vdW-DF2 predicts that AlMe2(OiPr) adsorbed on TiN(111), with a full layer of O in the places of the next N, and H on one O in three (coverage 1.08 per nm², intact) (remark: not checked against measurements; an idealized termination; counts from the monomer, though the vapour can be largely dimers; at best metastable, as a reacted form is lower in r2SCAN+rVV10) has an adsorption energy (negative if bound) of -0.62 eV.

rev-vdW-DF2//r2SCAN+rVV10 gives SiH4 adsorbate on a substrate-free MoS2 monolayer (coverage 0.72 per nm², intact) (remark: not checked against measurements) an adsorption energy (negative if bound) of -0.19 eV.

r2SCAN+rVV10//rev-vdW-DF2 predicts that SiH3Br adspecies on the Si termination of C54 TiSi2(111) (remark: the same calculation in rev-vdW-DF2 missed its lab check; a pose with a barely broken bond is lower; some starts fell apart, so it may be short-lived) has an adsorption energy (negative if bound) of -0.32 eV and a formation energy (against SiH4(g), HBr(g) and H2(g)) of -1.09 eV.

ωB97M-V//r2SCAN+rVV10 predicts that SiMe3(OEt) adsorbed on Si(100)-(2×1), with one Cl on each dimer atom (coverage 0.85 per nm², intact) (remark: not checked against measurements) has an adsorption energy (negative if bound) of -0.46 eV.

ωB97M-V//r2SCAN+rVV10 predicts that SiCl4 adsorbed on amorphous SiO2 with 4.1 OH per nm² (coverage 0.69 per nm², intact) (remark: the same calculation in r2SCAN+rVV10 missed its lab check; one small patch, and a learned potential made the glass; the surface is metastable, as it has a lower form) has an adsorption energy (negative if bound) of -0.65 eV.

rev-vdW-DF2 predicts that MgCp2 adsorbed on bare Rh(111) (coverage 1.01 per nm², intact) (remark: the same calculation in r2SCAN+rVV10 missed its lab check; partly dissociated, with a bond stretched by over 18%; at best metastable, as a reacted form is lower in r2SCAN+rVV10) has an adsorption energy (negative if bound) of -2.37 eV.

rev-vdW-DF2 predicts that Al(CH3)I2 adsorbed on Al-terminated Al3Ti(110) (remark: this method missed its lab check; some starts fell apart, so it may be short-lived) has an adsorption energy (negative if bound) of -2.01 eV and a formation energy (against Al(s), CH4(g), HI(g) and H2(g)) of -3.30 eV.

rev-vdW-DF2 predicts that N2H4 adsorbed on Ru(0001) precovered with 1.9 (Cp) per nm² (1.59 nm² cell) (remark: this method missed its lab check on clean surfaces) has an adsorption energy (negative if bound) of -1.29 eV.

r2SCAN+rVV10 predicts that H2Se/anatase-TiO2(101), clean surface (coverage 0.86 per nm², intact) (remark: not checked against measurements) has an adsorption energy (negative if bound) of -0.71 eV.

RPBE-D3//r2SCAN+rVV10 gives TiCl4 on clean monoclinic HfO2(-111) (coverage 0.76 per nm², intact) (remark: not checked against measurements) an adsorption energy (negative if bound) of -2.26 eV.

r2SCAN+rVV10 gives aniline adsorbed on fluorinated bixbyite Y2O3(111), with 3.1 bridging F per nm² (coverage 0.52 per nm², intact) (remark: not checked against measurements) an adsorption energy (negative if bound) of -1.78 eV.

RPA@PBEsol//r2SCAN+rVV10 gives HF adsorbed on hydroxylated hexagonal La2O3(0001), with 10.0 OH per nm² (coverage 0.83 per nm², intact) (remark: not checked against measurements; one of several forms of this termination; the surface is metastable, as it has a lower form; at best metastable, as a reacted form is lower in r2SCAN+rVV10) an adsorption energy (negative if bound) of -0.85 eV.

ωB97M-V//r2SCAN+rVV10 predicts that HfCl4 adsorbed on GaN(0001), with H on three in four of the top Ga atoms (coverage 0.95 per nm², intact) (remark: not checked against measurements; the slab has an unscreened polarization field; a bond of the surface opens) has an adsorption energy (negative if bound) of -2.24 eV.

RPBE//rev-vdW-DF2 predicts that NHNH adsorbed on N-terminated ε-TaN(10-11) (remark: the same calculation in rev-vdW-DF2 missed its lab check) has an adsorption energy (negative if bound) of -3.59 eV and a formation energy (against NH3(g) and H2(g)) of -0.34 eV.

rev-vdW-DF2//r2SCAN+rVV10 predicts that H2S adsorbed on fluorinated wurtzite ZnO(0001), with 5.6 bridging F per nm² (coverage 0.92 per nm², intact) (remark: not checked against measurements; the slab has an unscreened polarization field; at best metastable, as a reacted form is lower in r2SCAN+rVV10) has an adsorption energy (negative if bound) of -0.74 eV.

optB88-vdW//rev-vdW-DF2 predicts that HI adsorbed on the Si-terminated Mo3Si(110) surface (remark: the same calculation in rev-vdW-DF2 missed its lab check; some starts fell apart, so it may be short-lived) has an adsorption energy (negative if bound) of -0.55 eV.

optB88-vdW//rev-vdW-DF2 gives Si2H6 adsorbed on Mo(110) precovered with 10.7 F per nm² (1.12 nm² cell) (remark: the same calculation in rev-vdW-DF2 missed its lab check on clean surfaces; the layer rearranges into a higher form than its reference, and a lower one may exist; an adsorbed state may be short-lived; it may split as it lands; the layer has a lower arrangement that the search missed) an adsorption energy (negative if bound) of -0.68 eV.

ωB97M-V//r2SCAN+rVV10 gives PH3 adsorbed on fluorinated rutile SnO2(110), with 4.7 terminal F and 4.7 bridging F per nm² (coverage 0.78 per nm², intact) (remark: not checked against measurements; depends on the slab's thickness; at best metastable, as a reacted form is lower in r2SCAN+rVV10) an adsorption energy (negative if bound) of -0.30 eV.

rev-vdW-DF2//r2SCAN+rVV10 gives ZnMe2 adsorbed on amorphous Al2O3 with 7.2 OH per nm² (coverage 0.90 per nm², intact) (remark: not checked against measurements; one small patch, and a learned potential made the glass; the surface is metastable, as it has a lower form) an adsorption energy (negative if bound) of -0.64 eV.

HSE06-D3//r2SCAN+rVV10 predicts that O2 adsorbed on β-Si3N4(0001) with 6.0 NH2 and 6.0 NH per nm² (coverage 0.67 per nm², intact) (remark: not checked against measurements) has an adsorption energy (negative if bound) of -0.10 eV.

r2SCAN+rVV10//rev-vdW-DF2 predicts that Co/Si-terminated CoSi2(110) with adsorbed SiHCl3 (remark: the same calculation in rev-vdW-DF2 missed its lab check; some starts fell apart, so it may be short-lived) has an adsorption energy (negative if bound) of -0.48 eV and a formation energy (against HCl(g), SiH4(g) and H2(g)) of -3.01 eV.

HSE06-D3//r2SCAN+rVV10 predicts that AlMe3 adsorbed on Si0.5Ge0.5(100)-(2×1), with one Cl on each dimer atom (coverage 0.82 per nm², intact) (remark: not checked against measurements; one random arrangement of the alloy; counts from the monomer, though the vapour can be largely dimers; at best metastable, as a reacted form is lower in r2SCAN+rVV10) has an adsorption energy (negative if bound) of -0.47 eV.

r2SCAN+rVV10//rev-vdW-DF2 gives WO2I2 adsorbate on the silicon-terminated (112) face of tetragonal-phase WSi2 (remark: the same calculation in rev-vdW-DF2 missed its lab check; the surface itself rearranges; some starts fell apart, so it may be short-lived) an adsorption energy (negative if bound) of -3.48 eV and a formation energy (against W(s), HI(g), H2O(g) and H2(g)) of -4.01 eV.

RPBE gives clean beta-phase Mo2N(001) substrate after NH2 adsorption (coverage 0.69 per nm², intact) (remark: the same calculation in r2SCAN+rVV10 missed its lab check; the surface is metastable, as it has a lower form) an adsorption energy (negative if bound) of -2.90 eV.